SrPd4Au8 [I4/mmm] by r²SCAN → average QTAIM charge of Sr 1.50 e, average QTAIM charge of Pd -0.03 e, average QTAIM charge of Au -0.17 e
Au₇GaAl₂ [C2/c] by r²SCAN → average QTAIM charge of Au -0.67 e, average QTAIM charge of Ga 0.76 e, average QTAIM charge of Al 1.97 e